First-principles data

Compound & Symmetry & Case & Theory & Electron affinity [eV] \\
\hline
ScSbO4 & P21/c & (001) surface, 5.3 Å film & r2SCAN+D3(BJ) & 4.39 \\
Br2NbO & C2 & atomically thin sheet, 1 layer & HSE06+D3 & 4.45 \\